{"compound": "orthorhombic Ag2CdGeS4", "space_group": "Pmn21", "system": "substitutional gallium impurity at the silver site (Ga_{Ag}), 1 in 8", "method": "DFT-PBEsol", "substitution energy E_sub [eV]": 0.45}